Calculated properties

| Compound | Symmetry | Theory | Unscreened plasma energy of free electrons [eV] | Lowest plasmon [eV] | Sunlight absorbed by an opaque piece [%] | Daylight through a 10 nm film [%] | Mean interband ε2 from 800 to 2500 nm |
|---|---|---|---|---|---|---|---|
| cubic CoVAs | F-43m, No. 216 | r²SCAN | 2.32 | 18.34 | 54 | 21 | 13 |